formula; symmetry; method; magnetic moment [μB per atom]
Zr2TiO6; P-62m; r²SCAN; 0.00
Ni2InSb3; P3; r²SCAN+rVV10; 0.00
MnFeSnSe3; P4/nmm; r²SCAN+rVV10; 0.00
Zr2PON; P-3m1; r²SCAN+rVV10; 0.00